First-principles data

An O atom (bonded to 1 In, 1 Ga and 1 Zn; 2.91 Å from the defect) at an O vacancy holding two H (charge 0; as two H on metals; the missing O was bonded to 1 Ga and 2 Zn; nearest metals Zn at 1.5 Å, Zn at 2.7 Å, Zn at 2.8 Å, Zn at 3.5 Å and Ga at 3.5 Å) in amorphous InGaZnO4 was studied in r²SCAN (remark: not checked against measurements; a learned potential made the glass; the structure isn't a minimum in HSE06; includes a lasting rearrangement of the glass; with the core hole its sign may differ), where its initial-state O 1s binding energy relative to the average for oxygen in the defect-free film equals 0.02 eV and its O 1s BE shift (initial state only, same atom, defective minus pristine) equals -0.25 eV.